Relaxed structures from a DFT study of N on O's site near the interface of Al2O3 on GaN(0001)

They can include metastable forms and reference structures, such as a clean host or a free molecule. Learned potentials proposed many of the starting structures, and made any amorphous part.

A periodic cell (Al52Ga75H4N76O78, charge +1), relaxed in HSE06:
285
Lattice="11.4785 0 0 -0.4415 11.47 0 -0.3313 -0.3754 23.6772" pbc="T T T"
N 0.793 10.126 0.036
N 8.733 2.487 0.098
N 2.52 4.027 0.064
N 10.931 4.813 0.113
N 6.525 0.228 0.235
N 0.321 1.721 0.192
N 4.758 6.288 0.175
N 6.922 8.663 0.222
N 3.891 9.392 0.191
N 1.683 7.09 0.259
N 9.153 10.92 0.278
N 10.092 7.913 0.364
Ga 5.123 1.501 0.682
Ga 2.145 2.222 0.702
Ga 7.29 3.596 0.684
Ga 2.535 10.656 0.747
Ga 10.476 3.044 0.778
Ga 4.291 4.505 0.757
Ga 1.221 5.268 0.788
Ga 9.659 6.102 0.839
Ga 6.508 6.884 0.816
Ga 3.476 7.6 0.824
Ga 10.964 11.367 0.799
Ga 8.297 0.733 0.856
Ga 0.378 8.415 0.864
Ga 8.679 9.131 0.917
Ga 5.628 9.904 0.857
N 7.395 3.785 2.62
N 5.18 1.48 2.664
N 2.106 2.231 2.67
N 10.497 3.004 2.719
N 4.297 4.523 2.712
N 1.221 5.291 2.732
N 6.524 6.822 2.746
N 2.535 10.654 2.71
N 10.948 11.403 2.739
N 8.28 0.728 2.776
N 9.61 6.046 2.761
N 3.436 7.592 2.758
N 0.363 8.364 2.792
N 8.717 9.128 2.831
N 5.632 9.899 2.786
Ga 5.622 3.253 3.333
Ga 6.5 0.223 3.386
Ga 3.424 0.965 3.35
Ga 0.351 1.723 3.363
Ga 8.731 2.516 3.37
Ga 2.537 4.003 3.364
Ga 10.945 4.776 3.397
Ga 7.84 5.547 3.369
Ga 4.751 6.302 3.373
Ga 1.673 7.068 3.404
Ga 10.063 7.846 3.406
Ga 6.947 8.616 3.424
Ga 3.856 9.387 3.388
Ga 0.794 10.148 3.418
Ga 9.178 10.92 3.415
N 6.515 0.207 5.325
N 3.421 0.958 5.304
N 0.342 1.714 5.315
N 8.732 2.497 5.316
N 5.645 3.249 5.282
N 2.537 4.004 5.317
N 10.94 4.771 5.34
N 7.845 5.537 5.307
N 4.756 6.311 5.316
N 1.663 7.06 5.346
N 10.059 7.83 5.347
N 3.86 9.377 5.332
N 6.961 8.611 5.357
N 0.78 10.13 5.354
N 9.18 10.908 5.353
Ga 4.311 4.52 5.929
Ga 11.387 -0.062 6.002
Ga 8.284 0.705 5.971
Ga 5.182 1.471 5.953
Ga 2.099 2.221 5.977
Ga 10.506 2.984 5.98
Ga 7.402 3.761 5.959
Ga 1.223 5.28 5.995
Ga 9.609 6.045 5.972
Ga 6.526 6.817 5.959
Ga 3.428 7.587 5.963
Ga 0.345 8.341 5.995
Ga 8.742 9.115 5.985
Ga 5.628 9.893 5.97
Ga 2.541 10.65 5.984
N 8.291 0.685 7.918
N 5.173 1.464 7.895
N 2.093 2.211 7.933
N 10.515 2.965 7.934
N 7.41 3.753 7.9
N 4.313 4.522 7.868
N 9.604 6.032 7.916
N 6.54 6.826 7.897
N 3.425 7.584 7.905
N 0.346 8.323 7.944
N 8.762 9.105 7.929
N 5.63 9.896 7.912
N 2.53 10.639 7.927
N -0.078 -0.084 7.951
N 1.215 5.271 7.959
Ga 8.736 2.468 8.54
Ga 5.631 3.244 8.509
Ga 2.57 3.989 8.54
Ga 4.767 6.31 8.492
Ga 6.975 8.63 8.522
Ga 3.862 9.375 8.544
Ga 6.509 0.216 8.562
Ga 3.42 0.941 8.581
Ga 0.344 1.679 8.626
Ga 10.903 4.759 8.578
Ga 7.84 5.54 8.561
Ga 1.676 7.066 8.579
Ga 10.064 7.801 8.586
Ga 0.787 10.094 8.617
Ga 9.192 10.893 8.586
N 5.629 3.255 10.433
N 4.782 6.323 10.412
N 6.487 0.257 10.51
N 3.396 0.924 10.532
N 8.741 2.466 10.471
N 2.602 3.98 10.496
N 10.876 4.749 10.549
N 7.811 5.537 10.52
N 10.068 7.758 10.537
N 6.987 8.674 10.453
N 3.854 9.38 10.48
N 9.216 10.893 10.533
N 0.34 1.637 10.616
N 1.701 7.032 10.56
N 0.799 10.021 10.579
Ga 7.39 3.722 11.05
Ga 1.225 5.218 10.999
Ga 10.476 2.933 11.138
Ga 4.378 4.56 11.067
Ga 6.511 6.876 11.07
Ga 3.494 7.592 11.085
Ga 8.773 9.114 11.095
Ga 5.63 9.93 11.068
Ga 8.282 0.686 11.169
Ga 5.138 1.522 11.167
Ga 2.119 2.214 11.179
Ga 0.339 8.236 11.249
Ga 2.537 10.611 11.206
Ga 9.535 6.024 11.263
Ga -0.508 11.272 11.303
H 8.336 0.669 12.71
O 1.104 5.012 12.827
O 6.59 7.384 12.837
O 4.76 1.927 12.947
O 7.314 3.342 12.867
O 4.789 4.77 12.912
O 3.904 7.511 12.884
O 9.083 8.957 12.925
O 5.331 10.001 12.883
O 1.838 2.43 13.015
O 10.406 2.986 13.075
O 9.039 6.13 13.125
O -0.241 10.697 13.104
O 2.555 10.801 13.089
O 0.229 7.833 13.154
Al 5.606 3.284 13.734
Al 8.151 7.665 13.657
Al 0.533 3.562 13.772
Al 5.308 8.392 13.805
Al 8.732 2.87 13.87
Al 4.062 6.071 13.899
Al 0.855 6.363 13.926
Al 4.154 10.892 13.952
Al 10.583 9.186 14.065
Al 1.143 11.085 14.32
Al 2.879 2.342 14.464
O 2.457 6.176 14.731
O 8.678 1.313 14.767
O -0.269 5.221 14.823
Al 9.357 5.72 14.889
O 6.978 8.607 14.854
O 5.557 0.454 15.01
O 4.123 3.555 14.967
O 4.274 9.417 14.987
O 8.963 4.015 15.147
O 5.087 6.856 15.076
O 9.639 7.606 15.098
O 0.457 0.737 15.217
O 3.085 0.691 15.189
O 6.66 2.942 15.213
O 0.715 9.56 15.234
O 9.465 10.235 15.226
O 1.39 3.102 15.325
Al 10.179 0.49 15.376
Al 7.042 1.151 15.594
O 7.545 5.937 15.687
Al 7.98 9.625 15.926
Al 6.511 7.314 16.127
Al 7.46 4.202 16.247
Al 4.524 0.811 16.491
Al 2.473 6.488 16.469
Al 0.656 1.989 16.629
Al -0.099 5.103 16.616
O 7.264 11.065 16.552
Al 4.302 3.921 16.682
Al 4.11 9.145 16.674
O 10.355 1.486 16.823
O 0.772 6.593 16.805
O 2.649 8.191 16.855
Al 0.977 8.958 16.873
O 9.775 5.814 16.957
Al 9.605 7.594 16.994
O 7.975 8.274 17.086
O 6.161 1.4 17.219
O 3.803 2.327 17.252
O 5.885 4.483 17.299
O 3.193 5.173 17.398
O 5.362 8.043 17.387
O 10.759 8.855 17.445
O 0.096 3.607 17.505
O 4.003 10.734 17.481
O 8.51 3.796 17.734
Al 9.51 2.408 18.02
Al 7.134 0.29 18.075
O 1.526 1.394 18.146
O 1.545 9.793 18.465
Al 9.08 5.334 18.633
O 8.483 1.127 18.75
Al 3.226 2.269 18.916
O 9.656 7.172 19.025
Al 5.818 4.595 19.084
Al 5.094 7.65 19.099
Al 10.278 9.289 19.107
Al 1.536 -0.071 19.191
O 5.926 10.7 19.266
O -0.634 11.007 19.285
Al 0.293 3.457 19.372
O 2.123 3.654 19.389
Al 2.902 5.3 19.367
O 4.63 5.98 19.393
O 1.633 6.615 19.449
O 8.691 10.079 19.402
Al 4.096 10.62 19.372
O 10.539 2.184 19.474
O 10.673 4.932 19.48
O 3.756 8.779 19.461
O 3.386 0.568 19.602
O 4.775 3.236 19.623
O 7.483 5.164 19.584
Al 9.857 0.471 19.678
Al 1.932 8.416 19.656
Al -0.239 6.654 19.843
Al 7.132 9.588 19.891
O 6.55 7.972 20.009
O 0.092 8.484 20.093
O 1.567 -0.315 21.128
O 6.715 2.103 21.338
O 0.507 3.605 21.317
O 3.041 5.131 21.299
O 3.967 10.613 21.334
O 9.3 0.591 21.41
Al 7.544 4.947 21.367
Al 5.189 2.917 21.484
O 8.936 3.789 21.542
O 5.768 4.7 21.52
O 2.022 8.622 21.477
O 3.395 2.272 21.553
O 10.75 6.304 21.576
Al 3.143 0.441 21.664
O 7.256 9.665 21.66
Al 2.218 3.638 21.839
O 4.802 7.625 21.763
O 9.999 9.188 21.774
Al 0.459 9.562 21.768
Al 8.332 2.083 21.882
Al 10.572 4.506 21.895
Al 4.479 5.871 21.987
Al 6.591 8.002 21.995
Al 3.644 8.996 22.011
Al 8.761 10.429 22.139
N 7.865 6.543 22.213
Al 9.592 7.458 22.238
H -0.029 1.324 22.85
H 6.217 -0.203 22.894
H 1.348 6.755 22.918
N 7.647 5.639 23.516
N 3.076 0.537 23.649
N 5.236 2.896 23.645

A periodic cell (Al52Ga75H4N76O78, net moment 1 μB), relaxed in HSE06:
285
Lattice="11.4785 0 0 -0.4415 11.47 0 -0.3313 -0.3754 23.6772" pbc="T T T"
N 7.858 5.502 0.05
N 0.795 10.093 0.046
N 8.738 2.454 0.12
N 2.523 4.007 0.08
N 10.953 4.787 0.119
N 6.535 0.175 0.244
N 0.334 1.689 0.198
N 4.747 6.268 0.166
N 6.954 8.561 0.168
N 3.899 9.369 0.193
N 1.684 7.065 0.26
N 10.049 7.835 0.288
N 9.153 10.889 0.282
Ga 5.156 1.485 0.68
Ga 2.155 2.197 0.705
Ga 7.35 3.733 0.678
Ga 10.473 3.012 0.771
Ga 4.309 4.471 0.75
Ga 1.221 5.245 0.801
Ga 9.579 6.005 0.797
Ga 6.55 6.753 0.773
Ga 3.48 7.574 0.819
Ga 0.346 8.361 0.84
Ga 5.66 9.835 0.839
Ga 2.542 10.632 0.751
Ga 10.963 11.34 0.801
Ga 8.298 0.728 0.857
Ga 8.685 9.084 0.88
N 5.182 1.445 2.67
N 2.111 2.204 2.676
N 10.501 2.976 2.723
N 7.394 3.731 2.677
N 4.304 4.494 2.714
N 1.225 5.265 2.744
N 6.528 6.789 2.734
N 2.539 10.626 2.714
N 10.951 11.377 2.743
N 8.287 0.693 2.783
N 9.612 6.018 2.75
N 3.436 7.565 2.757
N 0.353 8.334 2.773
N 8.722 9.092 2.805
N 5.644 9.858 2.772
Ga 3.43 0.939 3.347
Ga 5.637 3.219 3.334
Ga 6.506 0.189 3.373
Ga 0.351 1.7 3.36
Ga 8.726 2.486 3.371
Ga 2.547 3.979 3.361
Ga 10.94 4.753 3.387
Ga 7.84 5.502 3.358
Ga 4.761 6.275 3.36
Ga 1.672 7.045 3.395
Ga 10.056 7.804 3.39
Ga 6.956 8.57 3.405
Ga 3.865 9.359 3.377
Ga 0.793 10.116 3.405
Ga 9.178 10.884 3.4
N 6.516 0.182 5.321
N 3.422 0.937 5.306
N 0.346 1.693 5.318
N 8.739 2.47 5.327
N 5.641 3.225 5.295
N 2.538 3.984 5.32
N 10.941 4.749 5.341
N 7.848 5.517 5.311
N 4.757 6.29 5.313
N 1.663 7.042 5.343
N 10.061 7.807 5.341
N 6.965 8.588 5.348
N 3.864 9.356 5.327
N 0.783 10.106 5.348
N 9.184 10.881 5.348
Ga 4.313 4.5 5.927
Ga 6.529 6.795 5.95
Ga 11.389 -0.084 5.994
Ga 8.288 0.681 5.963
Ga 5.184 1.448 5.95
Ga 2.102 2.201 5.975
Ga 10.508 2.963 5.978
Ga 7.405 3.738 5.95
Ga 1.223 5.26 5.988
Ga 9.609 6.023 5.965
Ga 3.43 7.566 5.953
Ga 0.343 8.32 5.988
Ga 8.745 9.091 5.975
Ga 5.633 9.869 5.959
Ga 2.543 10.629 5.977
N -0.075 -0.096 7.949
N 8.292 0.669 7.915
N 5.173 1.45 7.896
N 2.095 2.2 7.936
N 10.518 2.951 7.939
N 7.412 3.74 7.899
N 4.311 4.511 7.87
N 9.607 6.02 7.916
N 6.54 6.813 7.894
N 3.425 7.573 7.902
N 0.346 8.312 7.941
N 8.764 9.09 7.924
N 5.631 9.881 7.906
N 2.532 10.628 7.925
N 1.216 5.259 7.959
Ga 8.736 2.454 8.536
Ga 5.633 3.234 8.502
Ga 2.569 3.978 8.542
Ga 4.768 6.299 8.488
Ga 6.977 8.616 8.514
Ga 3.862 9.363 8.539
Ga 6.51 0.202 8.554
Ga 3.421 0.931 8.583
Ga 0.348 1.669 8.628
Ga 10.904 4.748 8.577
Ga 7.842 5.528 8.555
Ga 1.676 7.055 8.575
Ga 10.065 7.787 8.583
Ga 0.789 10.083 8.613
Ga 9.193 10.879 8.577
N 5.63 3.256 10.427
N 4.782 6.32 10.411
N 6.989 8.668 10.445
N 6.487 0.249 10.501
N 3.397 0.927 10.538
N 8.74 2.459 10.471
N 2.598 3.977 10.504
N 7.813 5.534 10.517
N 10.069 7.753 10.538
N 3.852 9.376 10.479
N 9.217 10.886 10.524
N 0.344 1.637 10.626
N 10.875 4.745 10.552
N 1.697 7.029 10.559
N 0.802 10.018 10.578
Ga 7.39 3.72 11.046
Ga 1.222 5.217 11.003
Ga 10.473 2.93 11.14
Ga 4.376 4.557 11.069
Ga 6.512 6.871 11.067
Ga 3.491 7.587 11.083
Ga 8.774 9.11 11.089
Ga 5.631 9.922 11.059
Ga 8.281 0.676 11.165
Ga 5.147 1.523 11.163
Ga 2.122 2.216 11.202
Ga 2.538 10.614 11.207
Ga 9.533 6.021 11.269
Ga 0.339 8.236 11.251
Ga -0.51 11.27 11.294
H 8.326 0.648 12.704
O 1.092 5.032 12.835
O 6.59 7.39 12.83
O 4.796 1.938 12.934
O 7.313 3.372 12.869
O 4.761 4.776 12.917
O 3.887 7.506 12.883
O 9.08 8.963 12.919
O 5.333 9.991 12.875
O 1.836 2.462 13.043
O 10.391 3.006 13.077
O 9.034 6.137 13.131
O -0.243 10.709 13.092
O 2.559 10.834 13.094
O 0.227 7.854 13.163
Al 5.599 3.305 13.739
Al 8.147 7.675 13.66
Al 0.505 3.59 13.785
Al 5.3 8.379 13.803
Al 8.719 2.901 13.881
Al 4.03 6.072 13.914
Al 0.835 6.378 13.939
Al 4.167 10.883 13.937
Al 10.574 9.206 14.065
Al 1.131 11.137 14.308
Al 2.834 2.4 14.529
O 8.653 1.33 14.749
O -0.294 5.236 14.825
O 2.429 6.199 14.757
O 6.971 8.619 14.85
Al 9.334 5.738 14.91
O 5.527 0.468 15.004
O 4.116 3.586 14.996
O 4.257 9.416 14.974
O 5.087 6.862 15.054
O 9.639 7.622 15.104
O 3.036 0.747 15.219
O 0.417 0.783 15.174
O 6.652 2.975 15.217
O 8.968 4.021 15.174
O 0.706 9.626 15.236
O 9.446 10.247 15.212
Al 10.144 0.503 15.364
O 1.347 3.146 15.356
Al 7.019 1.17 15.58
O 7.527 5.942 15.664
Al 7.967 9.636 15.934
Al 6.501 7.322 16.121
Al 7.461 4.218 16.285
Al 4.497 0.836 16.491
Al 2.421 6.487 16.507
O 7.255 11.089 16.544
Al 0.622 1.975 16.633
Al -0.162 5.062 16.626
Al 4.342 3.953 16.723
Al 4.068 9.153 16.662
O 10.328 1.445 16.834
O 2.582 8.214 16.84
O 0.747 6.492 16.894
Al 0.97 9.09 16.888
O 9.73 5.821 16.963
Al 9.61 7.602 17.021
O 7.968 8.276 17.081
O 6.147 1.43 17.194
O 3.811 2.36 17.277
O 5.918 4.51 17.365
O 3.232 5.211 17.411
O 5.325 8.049 17.351
O 10.761 8.889 17.439
O -0.012 3.557 17.51
O 3.973 10.75 17.455
O 8.506 3.813 17.766
Al 9.558 2.452 18.023
Al 7.144 0.358 18.063
O 1.504 1.401 18.123
O 1.546 9.854 18.471
O 8.494 1.172 18.747
Al 9.06 5.348 18.698
Al 3.284 2.318 18.96
O 9.687 7.201 19.012
Al 5.068 7.682 19.07
Al 10.272 9.309 19.118
Al 1.527 -0.02 19.204
Al 5.878 4.628 19.189
O 5.9 10.797 19.244
O 2.128 3.679 19.349
O -0.635 11.024 19.303
Al 0.305 3.463 19.386
Al 2.927 5.318 19.375
O 4.648 6.012 19.423
O 3.738 8.816 19.419
O 8.682 10.115 19.384
Al 4.082 10.654 19.353
O 10.556 2.193 19.498
O 10.698 4.95 19.465
O 1.675 6.645 19.453
O 3.385 0.603 19.596
Al 1.933 8.449 19.649
Al 9.857 0.501 19.683
O 4.793 3.266 19.663
O 7.524 5.182 19.695
Al -0.193 6.659 19.812
O 6.49 8.111 19.948
Al 7.104 9.703 19.883
O 0.105 8.496 20.071
O 1.573 -0.27 21.137
O 0.534 3.614 21.311
O 3.041 5.135 21.301
O 3.965 10.624 21.323
O 9.317 0.628 21.415
O 6.731 2.104 21.354
O 5.782 4.745 21.534
O 2.024 8.663 21.468
O 3.401 2.284 21.556
Al 5.226 2.936 21.556
O 8.967 3.831 21.586
Al 7.581 5.067 21.639
O 10.844 6.321 21.564
O 7.212 9.79 21.649
Al 3.158 0.459 21.679
N 7.999 6.889 21.739
O 4.801 7.651 21.744
O 10.049 9.285 21.748
Al 0.474 9.611 21.773
Al 8.344 2.123 21.91
Al 2.231 3.644 21.866
Al 10.607 4.522 21.907
Al 6.591 8.099 21.909
Al 4.477 5.895 21.979
Al 3.644 9.012 22.015
Al 9.685 7.536 22.134
Al 8.758 10.474 22.14
H 6.243 -0.236 22.902
H -0.019 1.295 22.856
H 1.34 6.714 22.919
N 3.089 0.514 23.656
N 5.256 2.864 23.661

A periodic cell (Al52Ga75H4N76O78, charge -1), relaxed in HSE06:
285
Lattice="11.4785 0 0 -0.4415 11.47 0 -0.3313 -0.3754 23.6772" pbc="T T T"
N 8.737 2.452 0.129
N 2.525 4.011 0.082
N 10.951 4.791 0.128
N 7.848 5.471 0.108
N 0.807 10.098 0.058
N 0.334 1.693 0.205
N 4.755 6.267 0.173
N 6.949 8.573 0.195
N 3.904 9.371 0.194
N 6.535 0.177 0.253
N 1.694 7.067 0.27
N 10.081 7.845 0.325
N 9.159 10.889 0.29
Ga 5.159 1.486 0.678
Ga 2.157 2.201 0.701
Ga 7.35 3.73 0.697
Ga 4.315 4.475 0.75
Ga 2.55 10.632 0.748
Ga 10.469 3.019 0.77
Ga 1.219 5.251 0.799
Ga 9.565 6.021 0.788
Ga 6.57 6.757 0.768
Ga 3.492 7.575 0.817
Ga 5.667 9.833 0.842
Ga 10.965 11.337 0.8
Ga 8.303 0.724 0.856
Ga 0.356 8.365 0.85
Ga 8.69 9.072 0.874
N 5.184 1.445 2.676
N 2.113 2.206 2.678
N 10.502 2.976 2.729
N 7.394 3.72 2.705
N 4.307 4.494 2.72
N 1.229 5.266 2.748
N 6.53 6.79 2.746
N 2.544 10.628 2.719
N 10.956 11.378 2.749
N 8.29 0.691 2.788
N 9.616 6.019 2.76
N 3.441 7.566 2.762
N 0.365 8.337 2.791
N 8.727 9.093 2.813
N 5.644 9.863 2.784
Ga 3.433 0.94 3.345
Ga 5.637 3.217 3.339
Ga 6.508 0.19 3.372
Ga 0.353 1.702 3.357
Ga 8.729 2.483 3.376
Ga 2.549 3.981 3.359
Ga 10.94 4.756 3.384
Ga 7.843 5.501 3.352
Ga 4.767 6.277 3.358
Ga 1.678 7.046 3.396
Ga 10.062 7.805 3.384
Ga 6.959 8.571 3.4
Ga 3.869 9.36 3.377
Ga 0.799 10.118 3.406
Ga 9.181 10.881 3.397
N 6.519 0.185 5.326
N 3.424 0.937 5.309
N 0.349 1.694 5.321
N 8.743 2.469 5.336
N 5.64 3.225 5.304
N 2.54 3.984 5.323
N 10.944 4.749 5.344
N 7.85 5.516 5.316
N 4.759 6.29 5.318
N 1.667 7.041 5.348
N 10.065 7.808 5.344
N 3.865 9.356 5.332
N 6.968 8.589 5.351
N 0.785 10.108 5.354
N 9.187 10.881 5.351
Ga 5.186 1.448 5.95
Ga 7.407 3.739 5.948
Ga 4.314 4.501 5.926
Ga 6.533 6.795 5.945
Ga 11.391 -0.083 5.992
Ga 8.291 0.68 5.962
Ga 2.104 2.202 5.973
Ga 10.511 2.964 5.978
Ga 1.225 5.26 5.986
Ga 9.611 6.024 5.961
Ga 3.434 7.566 5.953
Ga 0.345 8.321 5.984
Ga 8.747 9.091 5.97
Ga 5.636 9.869 5.955
Ga 2.545 10.63 5.976
N 8.294 0.669 7.917
N 5.174 1.45 7.898
N 2.096 2.2 7.937
N 10.521 2.952 7.941
N 7.414 3.74 7.901
N 4.311 4.511 7.872
N 9.609 6.02 7.916
N 6.541 6.813 7.894
N 3.427 7.573 7.904
N 0.348 8.312 7.941
N 8.766 9.09 7.924
N 5.632 9.881 7.906
N 2.533 10.629 7.926
N -0.074 -0.095 7.95
N 1.217 5.259 7.961
Ga 8.738 2.453 8.534
Ga 5.634 3.235 8.499
Ga 2.57 3.979 8.541
Ga 4.77 6.3 8.486
Ga 6.978 8.616 8.511
Ga 3.865 9.364 8.536
Ga 6.512 0.201 8.551
Ga 3.422 0.931 8.581
Ga 0.349 1.669 8.627
Ga 10.905 4.748 8.577
Ga 7.844 5.529 8.553
Ga 1.677 7.055 8.573
Ga 10.066 7.787 8.581
Ga 0.79 10.082 8.61
Ga 9.195 10.878 8.575
N 5.63 3.256 10.425
N 4.784 6.32 10.41
N 6.989 8.67 10.443
N 6.488 0.249 10.498
N 3.397 0.926 10.536
N 8.742 2.458 10.47
N 2.599 3.977 10.503
N 7.815 5.535 10.516
N 10.07 7.753 10.536
N 3.853 9.377 10.475
N 9.219 10.886 10.523
N 0.344 1.635 10.624
N 10.875 4.745 10.552
N 1.698 7.029 10.557
N 0.802 10.017 10.575
Ga 7.391 3.72 11.041
Ga 1.223 5.217 11.004
Ga 10.474 2.93 11.141
Ga 4.377 4.557 11.068
Ga 6.514 6.874 11.066
Ga 3.492 7.588 11.078
Ga 8.774 9.109 11.088
Ga 5.631 9.924 11.06
Ga 8.282 0.675 11.162
Ga 5.147 1.522 11.158
Ga 2.122 2.215 11.2
Ga 2.538 10.613 11.203
Ga 9.534 6.022 11.272
Ga 0.339 8.235 11.252
Ga -0.509 11.269 11.294
H 8.321 0.638 12.701
O 1.095 5.032 12.834
O 6.592 7.398 12.826
O 4.796 1.932 12.929
O 7.31 3.367 12.859
O 4.761 4.775 12.916
O 3.889 7.513 12.876
O 9.08 8.963 12.915
O 5.326 10.002 12.873
O 1.836 2.461 13.037
O 10.392 3.003 13.074
O 9.037 6.14 13.131
O -0.246 10.707 13.089
O 2.553 10.831 13.086
O 0.229 7.849 13.158
Al 5.597 3.299 13.739
Al 8.148 7.677 13.664
Al 0.505 3.594 13.789
Al 5.301 8.391 13.804
Al 8.714 2.902 13.878
Al 4.035 6.08 13.906
Al 0.836 6.377 13.943
Al 4.157 10.899 13.941
Al 10.57 9.201 14.072
Al 1.128 11.129 14.306
Al 2.835 2.39 14.522
O 8.658 1.33 14.741
O 2.436 6.201 14.748
O -0.286 5.224 14.823
O 6.97 8.631 14.844
Al 9.336 5.744 14.919
O 5.537 0.472 15.004
O 4.119 3.571 14.99
O 5.092 6.871 15.04
O 4.252 9.426 14.97
O 9.645 7.632 15.095
O 3.052 0.734 15.202
O 0.425 0.778 15.178
O 6.662 2.971 15.204
O 8.963 4.029 15.158
O 0.701 9.617 15.227
O 9.443 10.255 15.205
O 1.356 3.136 15.348
Al 10.151 0.509 15.365
Al 7.028 1.171 15.582
O 7.521 5.947 15.649
Al 7.97 9.64 15.936
Al 6.503 7.33 16.12
Al 7.457 4.222 16.277
Al 4.507 0.841 16.496
Al 2.42 6.501 16.499
O 7.262 11.096 16.549
Al 0.628 1.985 16.64
Al -0.16 5.081 16.632
Al 4.327 3.954 16.718
Al 4.065 9.164 16.661
O 10.332 1.472 16.82
O 2.581 8.225 16.827
O 9.724 5.823 16.935
O 0.735 6.533 16.85
Al 0.959 9.086 16.888
Al 9.62 7.609 17.036
O 7.967 8.271 17.066
O 6.155 1.44 17.19
O 3.808 2.358 17.278
O 5.906 4.506 17.342
O 5.312 8.049 17.332
O 3.212 5.21 17.394
O 10.746 8.928 17.428
O 0.02 3.579 17.509
O 3.98 10.759 17.455
O 8.518 3.814 17.737
Al 9.556 2.456 18.025
Al 7.147 0.367 18.07
O 1.505 1.395 18.116
O 1.54 9.857 18.461
O 8.5 1.182 18.746
Al 9.044 5.36 18.698
Al 3.295 2.322 18.973
O 9.714 7.214 18.956
Al 5.055 7.688 19.057
Al 10.26 9.315 19.124
Al 1.524 -0.021 19.205
Al 5.876 4.63 19.177
O 5.897 10.83 19.256
O -0.64 11.032 19.306
Al 0.302 3.484 19.394
O 2.131 3.682 19.355
Al 2.923 5.327 19.384
O 4.638 6.013 19.397
O 1.667 6.648 19.44
O 3.723 8.822 19.405
O 8.672 10.132 19.386
Al 4.086 10.657 19.364
O 10.562 2.203 19.491
O 10.688 4.965 19.456
O 3.384 0.604 19.596
O 7.511 5.157 19.642
Al 9.854 0.507 19.696
O 4.798 3.265 19.657
Al 1.926 8.454 19.652
Al -0.207 6.673 19.831
O 6.453 8.156 19.906
Al 7.093 9.721 19.905
O 0.104 8.506 20.065
O 1.575 -0.275 21.138
O 0.532 3.636 21.312
O 3.054 5.142 21.302
O 3.963 10.622 21.322
O 9.32 0.638 21.424
O 6.72 2.065 21.363
O 5.8 4.747 21.53
O 2.03 8.661 21.47
O 3.401 2.288 21.553
Al 5.245 2.945 21.56
O 8.958 3.847 21.59
Al 7.609 5.173 21.637
O 10.871 6.334 21.58
Al 3.159 0.458 21.678
N 8.042 6.91 21.709
O 4.825 7.646 21.745
O 7.213 9.797 21.664
O 10.066 9.293 21.765
Al 0.467 9.602 21.781
Al 8.335 2.142 21.916
Al 2.234 3.654 21.864
Al 10.595 4.545 21.915
Al 6.677 8.047 21.898
Al 4.501 5.899 21.983
Al 3.665 8.999 22.011
Al 9.625 7.509 22.15
Al 8.766 10.469 22.142
H 6.251 -0.241 22.912
H -0.024 1.297 22.863
H 1.335 6.72 22.929
N 3.091 0.517 23.659
N 5.256 2.862 23.669
